{"compound": "Lu2AsBi", "space_group": "R-3m, #166", "method": "MS-PBEl", "V/N [Å³ per atom]": 25.7}
{"compound": "MgNbRuNi", "space_group": "F-43m, #216", "method": "DFT-LDA", "near-Fermi-level density of states (DOS, window half-width ≈ 0.2 eV) [states/eV per atom]": 0.833, "average band velocity magnitude at EF [10⁵ m/s]": 3.173}
{"compound": "zinc-blende aluminum phosphide", "space_group": "F-43m, #216", "system": "under uniaxial strain of +2% in the [110] direction, other dimensions fixed", "method": "PBEsol+D3", "E_strain [meV atom⁻¹]": 3.827, "stress along the uniaxial loading direction (positive for tension) [GPa]": 3.062}
{"compound": "NiV2Te4", "space_group": "C2/m, #12", "method": "MACE-MPA-0 (machine-learned potential)", "lowest q = 0 optical phonon frequency ν_opt (minus sign if imaginary) [1/cm]": 68.36}
{"compound": "HfMnFe6Al4", "space_group": "C2/m, #12", "method": "optB86b-vdW+SOC", "near-Fermi-level density of states (DOS, window half-width ≈ 0.4 eV) [states/eV per atom]": 1.210, "maximum local spin moment [Bohr magnetons]": 2.155, "largest magnitude of the atomic orbital moment μL [Bohr magnetons]": 0.030}
{"compound": "NbWSiC3", "space_group": "P3m1, #156", "method": "PET-OMat-S (machine-learned potential)", "V/N [Å³ per atom]": 12.6}
{"compound": "RbGaSbH", "space_group": "P3m1, #156", "method": "WC", "V/N [Å³ per atom]": 25.7}
{"compound": "SrMgPCl", "space_group": "P3m1, #156", "method": "mTASK", "electron effective mass [m₀]": 0.55}